DFT results

the hexagonal perovskite Ba₅Nb₄O₁₅(0001) surface was studied in r²SCAN+rVV10, where its H₂O adsorption energy with the functional used in this calculation equals -0.92 eV.